NaCrO<sub>2</sub> (space group C2/m) (+3% strain along [001], no Poisson relaxation) was studied in PBEsol, where its theoretical VBM–CBM gap equals 1.47 eV.
Within r2SCAN, Zr<sub>10</sub>Al<sub>3</sub>Sn<sub>3</sub> (space group P-62m) is found to have a theoretical VBM–CBM gap of 0.00 eV.
WMoSi2C4 (space group P3m1) (-1% biaxial strain in the (0001) plane) was studied in PBEsol, where its theoretical VBM–CBM gap equals 0.00 eV.
Sr<sub>2</sub>TiSnO<sub>6</sub> (space group Fm-3m) (-0.5% (110) biaxial strain) was studied in PBE, where its theoretical VBM–CBM gap equals 3.09 eV.
Within PBE+D3, ordered MgBr<sub>1.5</sub>I<sub>0.5</sub> (space group P3m1) (uniaxially strained by +1.5% along [11-20]) is found to have a theoretical VBM–CBM gap of 2.99 eV.
AlB<sub>2</sub>N<sub>3</sub> (space group Cmcm) was studied in HSE06@PBE, where its theoretical VBM–CBM gap equals 4.11 eV.
LiAuTaCl<sub>6</sub> (space group R3) was studied in MS2, where its theoretical VBM–CBM gap equals 0.00 eV.
SrZnHf<sub>2</sub>O<sub>6</sub> (space group P4/mmm) was studied in PBEsol, where its theoretical VBM–CBM gap equals 0.35 eV.